Calculated properties

TaW₂MoSe₈ (No. 25), P dopant on a Se site (next to 1 Mo and 2 W), on 1 of 16 sublattice sites by PBE+D3(BJ) (remark: doubtful) => electronic density of states near the Fermi level (within about 0.4 eV) 0.361 states/eV per atom
hcp aluminum(10-10) surface, t_film = 14.8 Å by DFT (PBEsol) => electronic density of states near the Fermi level (within about 0.4 eV) 0.445 states/eV per atom
LiAg₇ (No. 225) by DFT (r2SCAN) => electronic density of states near the Fermi level (within about 0.4 eV) 0.275 states/eV per atom
Zr₂CSn MAX phase by DFT (LDA) => electronic density of states near the Fermi level (within about 0.4 eV) 0.390 states/eV per atom
CuAl₂SiN₄ (No. 187), Ni dopant on a Cu site, on 1 of 4 sublattice sites by DFT (PBEsol) (remark: doubtful) => electronic density of states near the Fermi level (within about 0.4 eV) 0.205 states/eV per atom
niobium diselenide (No. 194), neutral Nb vacancy defect, 24-atom supercell by PBE+D3(BJ) => electronic density of states near the Fermi level (within about 0.4 eV) 0.604 states/eV per atom
Li2AgIn (F-43m), neutral Li vacancy (next to 4 In and 4 Li), 32-atom cell by WC => electronic density of states near the Fermi level (within about 0.4 eV) 0.339 states/eV per atom
Sn₂Si₄C₃Ge₃ (No. 8) by DFT (PBEsol) => electronic density of states near the Fermi level (within about 0.4 eV) 0.224 states/eV per atom